Calculated properties

ScGaSi2O7 (C2)
functional: DFT (PBE)
mean distance from the Ga site to its 6 nearest neighbours: 2.033 Å

Ga3Sb3Se4Te5 (#8)
functional: PBE+D3(BJ)
mean distance from the Ga site to its 6 nearest neighbours: 2.796 Å

BiGaS3 (#11)
functional: DFT (PBEsol)
mean distance from the Ga site to its 6 nearest neighbours: 2.610 Å

Zn2GaAl3O8 (Cm)
functional: DFT (PBE)
mean distance from the Ga site to its 6 nearest neighbours: 2.070 Å

ordered CuGa0.5Al0.5O2 (#12)
functional: DFT (r2SCAN)
mean distance from the Ga site to its 6 nearest neighbours: 1.980 Å

Y6ScGaN8 (C2/m)
functional: DFT (LDA)
mean distance from the Ga site to its 6 nearest neighbours: 2.283 Å

ordered Ga0.5In0.5N (#6)
functional: DFT (PBEsol)
mean distance from the Ga site to its 6 nearest neighbours: 2.187 Å

Sc5GaN6 (#12)
functional: DFT (PBEsol)
mean distance from the Ga site to its 6 nearest neighbours: 2.199 Å

Sc5Ga2N7 (#12)
functional: DFT (PBEsol)
mean distance from the Ga site to its 6 nearest neighbours: 2.175 Å

CuGaW2O8 (C2/c)
functional: DFT (PBEsol)
mean distance from the Ga site to its 6 nearest neighbours: 1.986 Å

GaScIn2N4 (Cm)
functional: DFT (r2SCAN)
mean distance from the Ga site to its 6 nearest neighbours: 2.200 Å

Sc2GaN3 (#12)
functional: DFT (LDA)
mean distance from the Ga site to its 6 nearest neighbours: 2.155 Å